Computed values

We ran r2SCAN on the (112) orthorhombic LaNi2AsN surface (Cmcm) (terminated by Ni over As) and found that its outward relaxation of surface Ni atoms relative to the slab center is -0.41 angstrom.